CuLaPd in P-62m; DFT (r2SCAN); volume: 20.9 Å3/atom
BaSrSb2O6 in Cm; MS1; volume: 15.0 Å3/atom
orthorhombic Ge₂PbSeTe₂ in Immm; DFT-PBEsol; volume: 26.6 Å3/atom
triclinic AsBa₄Hg₂P₃ in P1, ordering with Cm symmetry, 44% of pairs unlike; MACE-MPA-0 (machine-learned potential); volume: 31.8 Å3/atom
orthorhombic AsBa₂BiCu in Cmc2₁; DFT (r2SCAN); volume: 33.3 Å3/atom
rhombohedral sodium scandium telluride (NaScTe₂) in R-3m; DFT (LDA); volume: 26.9 Å3/atom
orthorhombic CoPt₂Cu₃ intermetallic in Pmmm; EAM (force field); volume: 12.3 Å3/atom
Mg2CoO3 in Immm; DFT (r2SCAN) (remark: not the ground state); volume: 9.3 Å3/atom
cubic rhodium cobalt phosphide (RhCo₃P) in Pm-3m; PET-OMat-S (machine-learned potential); volume: 13.7 Å3/atom
orthorhombic AlCu₃Pt₂TaTi in Pmm2, (001) plane strained biaxially by -3%; DFT (r2SCAN); volume: 14.1 Å3/atom
rhombohedral zirconium niobium oxide (ZrNbO₄) in R-3m; optB86b-vdW; volume: 10.6 Å3/atom
hexagonal HgSSeZn in P6₃mc; DFT-PBEsol; volume: 23.9 Å3/atom